DFT results

Calculations on the Y_Hf–Zr_Hf complex in monoclinic HfO₂ (charge state +1, total spin 1, approximate point group C1) with HSE06 hybrid DFT yield a total spin population on the Hf atoms of -0.06 electrons, a total spin population on the O atoms of 2.07 electrons, a total spin population on the Y atoms of -0.01 electrons and a total spin population on the Zr atoms of 0.00 electrons.